[LAK on r2SCAN geometries] low-density amorphous InGaZnO4 (5.53 g/cm³), O atom (bonded to 1 Ga and 3 Zn; 3.34 Å from the defect) at an O vacancy holding one H (charge -1; as H on metal; the missing O was bonded to 3 In and 1 Ga; nearest metals Zn at 1.4 Å, In at 1.8 Å, In at 2.3 Å, Ga at 3.0 Å and Ga at 3.5 Å) (remark: such values missed their lab check; a learned potential made the glass; metals trap two of the electrons, and in HSE06 such forms are almost never as stable as charge +1; includes a lasting rearrangement of the glass): ¹⁷O QCC (C_Q) = 2.69 MHz